Calculated properties

According to evGW0, tetragonal SiS2 (I-42d) has a calculated electronic band gap of 4.8 eV.

According to r2SCAN+rVV10, Ag16In15TaTe24Se8 (P1) has a shear modulus of elasticity of 13 GPa and a Young's modulus (Y) of 36 GPa.

At the DFT-r2SCAN level, Bi₂Pd₃Ba (C2/m) shows a bulk modulus B of 75 GPa.

At the DFT-r2SCAN level, TiTaC (Pnma) shows a bulk modulus B of 223 GPa.